Calculated properties

formula	system	theory	remark	log10 of the uptake rate on hydrogen-terminated silicon relative to SiO₂ at 400 °C	log10 of the uptake rate on hydrogen-terminated silicon relative to SiO₂ at 500 °C	log10 of the uptake rate on hydrogen-terminated silicon relative to SiO₂ at 600 °C
Si(100)-(2×1):H with one H per dimer atom versus amorphous SiO₂ with 4.1 OH nm⁻²	initial uptake of GeCl4 with no inhibitor, p_precursor = 10 Pa	transition-state theory on HSE06-D3(BJ)//r²SCAN+rVV10 (no better than guessing on published processes)	r2SCAN+rVV10 missed its lab check on sticking probabilities; first steps on ideal surfaces, not a film's selectivity; one patch of a glass that a learned potential made; the reference surface relaxed to a lower form; the slab has a lower form; this approach missed its lab check on selectivity; uptake on SiO2 may be too high	-4.0	-3.2	-2.6